{"compound": "amorphous Al₂O₃ layer contacted on both sides by Mo(110)", "system": "Al atom (bonded to 5 O at 1.80 to 1.99 Å; 5.0 Å into the amorphous Al2O3 from the electrode's outer plane) in a stack", "method": "r²SCAN ΔSCF", "remark": "atoms' shifts narrowly missed their lab check; one small model of the interface; the stack has a lower, rebuilt form; the shift's zero is unsure by a few tenths of an eV; the frozen core made Al's shifts 12% off in test molecules", "core-level shift (CLS) of Al 2p from its mean binding energy in amorphous Al₂O₃ between 3 and 5.5 Å from the metal [eV]": 0.21}
{"compound": "a-Al₂O₃/a-InGa₃Zn₂O₈ stack", "system": "Al atom (bonded to 4 O at 1.73 to 1.80 Å; 3.3 Å from the defect's centre; 2.2 Å into the amorphous Al2O3 from the interface) at an O vacancy (charge 0; 1.2 Å into the amorphous Al2O3 from the interface) in a stack", "method": "r²SCAN ΔSCF on HSE06 geometries", "remark": "atoms' shifts narrowly missed their lab check; one small model of the interface; includes a wider rearrangement of the stack; atoms move off their sites; the frozen core made Al's shifts 12% off in test molecules", "ΔEB(Al 2p) relative to the same atom in the defect-free system [eV]": 0.47}
{"compound": "hexagonal lanthanum oxide", "system": "aluminum–oxygen complex (Al_La–Oᵢ), charge -2, atom: Al with 4 O at 1.77 to 1.82 Å, part of the defect", "method": "HSE06 ΔSCF on r²SCAN geometries", "remark": "such values missed their lab check, which had only other elements", "Al 2p core-level binding energy shift relative to substitutional Al on the La site in charge state 0 [eV]": -0.25}
{"compound": "4H-silicon carbide", "system": "aluminum–oxygen complex (Al_Si–O_C), 4H polytype, charge -1, on the Si site with 4 C at 1.88 to 1.89 Å and the C site with 4 Si at 1.88 to 1.90 Å, atom: Al with 1 O at 1.91 Å and 3 C at 1.97 to 2.02 Å, part of the defect", "method": "HSE06 ΔSCF on r²SCAN geometries", "remark": "such values missed their lab check, which had only other elements", "Al 2p core-level binding energy shift relative to substitutional Al on the Si site in charge state -1 [eV]": 0.74}
{"compound": "Al₂O₃/GaN(0001) stack", "system": "Al atom (bonded to 4 O at 1.76 to 1.86 Å; 2.1 Å from the defect's centre; 2.2 Å into the amorphous Al2O3 from the interface at the Ga face (0001) of GaN) at an O vacancy with added 2 H (charge +2; 0.9 Å into the amorphous Al2O3 from the interface at the Ga face (0001) of GaN) in a stack", "method": "r²SCAN ΔSCF on HSE06 geometries", "remark": "atoms' shifts narrowly missed their lab check; one small model of the interface; the glass has partly ordered; the frozen core made Al's shifts 12% off in test molecules", "Al 2p chemical shift from the average binding energy in the bulk-like region of the amorphous Al₂O₃ in the absence of the defect [eV]": 1.16}
{"compound": "a-Al₂O₃/a-In₃GaZn₂O₈ stack", "system": "Al atom (bonded to 4 O at 1.78 to 1.89 Å; 1.9 Å from the defect's centre; 2.9 Å into the amorphous Al2O3 from the interface) at an O vacancy (charge 0; 3.3 Å into the amorphous Al2O3 from the interface) in a stack", "method": "HSE06 ΔSCF", "remark": "atoms' shifts narrowly missed their lab check; one small model of the interface; the frozen core made Al's shifts 12% off in test molecules", "Al 2p chemical shift from the average binding energy in the bulk-like region of the amorphous Al₂O₃ in the absence of the defect [eV]": -0.55}
{"compound": "amorphous HfO2 on amorphous Al2O3", "system": "Al atom (bonded to 4 O at 1.81 to 2.06 Å; 1.7 Å from the defect's centre; at the interface) at an O vacancy (charge -2; 0.5 Å into the amorphous HfO2 from the interface) in a stack", "method": "r²SCAN ΔSCF on HSE06 geometries", "remark": "atoms' shifts narrowly missed their lab check; one small model of the interface; includes a wider rearrangement of the stack; the frozen core made Al's shifts 12% off in test molecules", "Al 2p chemical shift from the average binding energy in the bulk-like region of the amorphous Al₂O₃ in the absence of the defect [eV]": -0.79}
{"compound": "amorphous Al₂O₃ layer between (001)-oriented TaN electrodes", "system": "Al atom (bonded to 6 O at 1.83 to 2.06 Å; 5.4 Å into the amorphous Al2O3 from the electrode's outer plane) in a stack", "method": "LAK ΔSCF on r²SCAN geometries", "remark": "atoms' shifts narrowly missed their lab check; one small model of the interface; the stack has a lower, rebuilt form; the shift's zero is unsure by a few tenths of an eV; the frozen core made Al's shifts 12% off in test molecules", "core-level shift (CLS) of Al 2p from its mean binding energy in amorphous Al₂O₃ between 3 and 5.5 Å from the metal [eV]": 0.55}
{"compound": "a-ZrO₂/a-Al₂O₃ stack", "system": "Al atom (bonded to 4 O at 1.72 to 1.77 Å; 2.0 Å from the defect's centre; 1.1 Å into the amorphous Al2O3 from the interface) at an O vacancy (charge +2; 0.5 Å into the amorphous Al2O3 from the interface) in a stack", "method": "PBEsol ΔSCF on HSE06 geometries", "remark": "atoms' shifts narrowly missed their lab check; one small model of the interface; includes a wider rearrangement of the stack; the frozen core made Al's shifts 12% off in test molecules", "ΔEB(Al 2p) relative to the same atom in the defect-free system [eV]": 0.28, "initial-state component of the Al 2p CLS vs. the same atom in the defect-free cell [eV]": 0.33, "Al 2p ΔBE, final-state part (with defect minus without, same atom) [eV]": -0.05}
{"compound": "Al2O3 on Al0.25Ga0.75N(0001)", "system": "Al atom (bonded to 5 O at 1.80 to 2.08 Å; 1.9 Å from the defect's centre; 2.9 Å into the amorphous Al2O3 from the interface at the Ga face (0001) of Al0.25Ga0.75N) at an O vacancy (charge 0; 3.0 Å into the amorphous Al2O3 from the interface at the Ga face (0001) of Al0.25Ga0.75N) in a stack", "method": "HSE06 ΔSCF", "remark": "atoms' shifts narrowly missed their lab check; one small model of the interface; the glass has partly ordered; the frozen core made Al's shifts 12% off in test molecules", "ΔEB(Al 2p) relative to the same atom in the defect-free system [eV]": -0.70}
{"compound": "1L WSe₂ covered by amorphous Al₂O₃", "system": "Al atom (bonded to 4 O at 1.71 to 1.89 Å; 1.7 Å from the defect's centre; 2.0 Å into the amorphous Al2O3 from the interface) at an O dangling bond (backed by two Al) (charge -1; 1.3 Å into the amorphous Al2O3 from the interface) in a stack", "method": "PBEsol ΔSCF on HSE06+D3(BJ) geometries", "remark": "atoms' shifts narrowly missed their lab check; one small model of the interface; the frozen core made Al's shifts 12% off in test molecules", "Al 2p chemical shift from the average binding energy in the bulk-like region of the amorphous Al₂O₃ in the absence of the defect [eV]": -0.62, "aluminum 2p chemical shift excluding final-state screening, referred to the average photoemission line inside the amorphous Al₂O₃ film without the defect [eV]": -0.58, "total minus initial-state Al 2p BE shift, both measured from the mean line inside the amorphous Al₂O₃ with the defect absent [eV]": -0.04}
{"compound": "pseudomorphic Al₀.₂₅Ga₀.₇₅N/GaN(0001)", "system": "Al atom (bonded to 3 N at 1.85 to 1.86 Å; 2.0 Å from the defect's centre; 6.1 Å into the Al0.25Ga0.75N from the interface at the N face (000-1) of GaN) at an N vacancy (charge +1; 6.1 Å into the Al0.25Ga0.75N from the interface at the Ga face (0001) of GaN) in a stack", "method": "HSE06 ΔSCF", "remark": "atoms' shifts narrowly missed their lab check; one small model of the interface; the alloy is an ordered stand-in; the frozen core made Al's shifts 12% off in test molecules", "ΔEB(Al 2p) relative to the same atom in the defect-free system [eV]": 0.83}
{"compound": "amorphous Al2O3 on amorphous InGaZnO4", "system": "Al atom (bonded to 4 O at 1.70 to 1.79 Å; 2.1 Å from the defect's centre; 0.2 Å into the amorphous InGaZnO4 from the interface) at an O vacancy (charge +2; 0.2 Å into the amorphous InGaZnO4 from the interface) in a stack", "method": "HSE06 ΔSCF", "remark": "atoms' shifts narrowly missed their lab check; one small model of the interface; includes a wider rearrangement of the stack; the frozen core made Al's shifts 12% off in test molecules; the band offset between the layers probably has the wrong sign", "Al 2p chemical shift from the average binding energy in the bulk-like region of the amorphous Al₂O₃ in the absence of the defect [eV]": -0.49}
{"compound": "Al₂O₃ on a 4H-SiC(0001) substrate", "system": "Al atom (bonded to 5 O at 1.82 to 2.01 Å; 1.7 Å from the defect's centre; 1.9 Å into the amorphous Al2O3 from the interface at the C face (000-1) of 4H-SiC) at an O vacancy (charge +2; 2.1 Å into the amorphous Al2O3 from the interface at the C face (000-1) of 4H-SiC) in a stack", "method": "r²SCAN ΔSCF on HSE06 geometries", "remark": "atoms' shifts narrowly missed their lab check; one small model of the interface; includes a wider rearrangement of the stack; the frozen core made Al's shifts 12% off in test molecules", "ΔEB(Al 2p) relative to the same atom in the defect-free system [eV]": 1.30}
{"compound": "tetragonal strontium titanate", "system": "aluminum–fluorine complex (Al_Ti–F_O), charge 0, on the O site with 2 Ti at 1.96 Å and 4 Sr at 2.76 Å, atom: Al with 5 O at 1.85 to 1.91 Å and 1 F at 1.95 Å, part of the defect", "method": "HSE06 ΔSCF on r²SCAN geometries", "remark": "such values missed their lab check, which had only other elements", "Al 2p core-level binding energy shift relative to substitutional Al on the Ti site in charge state -1 [eV]": 0.23}
{"compound": "amorphous Al₂O₃ film on a β-Ga₂O₃(2̄01) substrate", "system": "Al atom (bonded to 4 O at 1.80 to 1.88 Å; 1.9 Å from the defect's centre; 4.1 Å into the amorphous Al2O3 from the interface) at an O vacancy (charge +1; spin moment 1 μB; 4.4 Å into the amorphous Al2O3 from the interface) in a stack", "method": "PBEsol ΔSCF on HSE06 geometries", "remark": "atoms' shifts narrowly missed their lab check; one small model of the interface; the glass has partly ordered; the mean of any spin-split line; the frozen core made Al's shifts 12% off in test molecules", "Al 2p chemical shift from the average binding energy in the bulk-like region of the amorphous Al₂O₃ in the absence of the defect [eV]": 0.10}
{"compound": "amorphous HfO₂ layer between (001)-oriented Ti₃AlC electrodes", "system": "Al atom (bonded to 1 O at 1.84 Å and 8 Ti at 2.67 to 3.21 Å; bonded to the added O; 4.1 Å into the electrode from the electrode's outer plane) at interstitial O (4.0 Å into the electrode from the electrode's outer plane) in a stack", "method": "PBEsol ΔSCF on r²SCAN geometries", "remark": "atoms' shifts narrowly missed their lab check; one small model of the interface; the stack's own moments are left out; the frozen core made Al's shifts 12% off in test molecules", "Al 2p core-level shift relative to the mean binding energy inside the defect-free electrode [eV]": 0.44, "aluminum 2p chemical shift excluding final-state screening, referred to the average photoemission line inside the electrode when the defect is not present [eV]": 0.33, "contribution of final-state effects to the aluminum 2p XPS shift from the mean peak position inside the electrode of the defect-free system [eV]": 0.11}
{"compound": "1L MoS₂ covered by amorphous Al₂O₃", "system": "Al atom (bonded to 3 O at 1.71 to 1.86 Å and 1 S at 2.23 Å; bonded to the added S; 2.1 Å into the amorphous Al2O3 from the interface) at S on O's site (charge 0; 1.0 Å into the amorphous Al2O3 from the interface) in a stack", "method": "r²SCAN ΔSCF on HSE06+D3(BJ) geometries", "remark": "atoms' shifts narrowly missed their lab check; one small model of the interface; the frozen core made Al's shifts 12% off in test molecules", "ΔEB(Al 2p) relative to the same atom in the defect-free system [eV]": -0.27}
{"compound": "α-quartz GeO2", "space_group": "P3121", "system": "Al on Ge's site next to interstitial H, charge 0, atom: Al with 4 O at 1.71 to 1.89 Å, part of the defect", "method": "PBEsol ΔSCF on r²SCAN geometries", "remark": "such values missed their lab check, which had only other elements", "Al 2p core-level binding energy shift relative to substitutional Al on the Ge site in charge state -1 [eV]": 1.32}
{"compound": "alpha-alumina", "system": "carbon–silicon complex (C_Al–Si_Al), charge 0, atom: Al with 6 O at 1.86 to 2.19 Å and 1 C at 2.10 Å, 2.1 Å from the defect", "method": "r²SCAN ΔSCF", "remark": "such values missed their lab check, which had only other elements", "ΔBE(Al 2p) vs. defect-free bulk [eV]": -0.15, "initial-state contribution to the Al 2p core-level shift relative to the perfect crystal [eV]": 0.01, "final-state relaxation contribution to the Al 2p BE shift from the perfect-lattice value [eV]": -0.16}
{"compound": "Al2O3 on As-terminated In0.5Ga0.5As(001)", "system": "Al atom (bonded to 1 F at 1.71 Å and 4 O at 1.82 to 2.05 Å; bonded to the added F; 2.2 Å into the amorphous Al2O3 from the interface) at an As dangling bond (backed by one As, one Ga and one In) with added F (charge -1; spin moment 1 μB; 0.2 Å into the In0.5Ga0.5As from the interface) in a stack", "method": "PBEsol ΔSCF on HSE06 geometries", "remark": "atoms' shifts narrowly missed their lab check; one small model of the interface; the alloy is an ordered stand-in; the mean of any spin-split line; the passivant doesn't stay bonded at the defect; the defect has rebonded away from its first site; the frozen core made Al's shifts 12% off in test molecules", "Al 2p chemical shift from the average binding energy in the bulk-like region of the amorphous Al₂O₃ in the absence of the defect [eV]": -0.84}